Calculated properties

Formula; Symmetry; Method; States at the Fermi level per eV per atom of its element (Ca 3d); States at the Fermi level per eV per atom of its element (Ir 5d); States at the Fermi level per eV per atom of its element (In 5s); States at the Fermi level per eV per atom of its element (In 5p)
CaIrIn; P-62m; DFT (r2SCAN); 0.15; 0.42; 0.075; 0.36